r²SCAN gives Cu2AlF6 in Pnnm a formation enthalpy of -2.55 eV per atom.
r2SCAN+rVV10 predicts that C24H28B2N16O2Sr in P-1 has a Pugh's ratio B/G of 2.39, a speed of longitudinal sound waves of 3.67 km s⁻¹, a S-wave velocity VS of 1.90 km s⁻¹, a Debye velocity of 2.13 km s⁻¹, a ΘD of 290 K and a glass limit of κ_lat of 0.87 W/m-K.
r2SCAN+rVV10 predicts that Cs3HIBr in P21/m has a formation enthalpy of -1.34 eV per atom.
r2SCAN+rVV10 shifted to the HSE06 gap predicts that C16H8F6O6S2 in P-1 has a zero-frequency electronic refractive index of 1.81, a high-frequency relative permittivity of 3.27, a refractive index at 589 nm of 1.93, an optical anisotropy Δn in the long-wavelength limit of 0.514, a birefringence Δn at 589 nm of 0.667 and a direct absorption onset at α = 1 μm⁻¹ of 2.54 eV.